Simulation summary

MACE-MPA-0 (machine-learned potential) predicts that beta-Si₃N₄ has a total energy with respect to the I4̄3d structure of -118.9 meV atom⁻¹.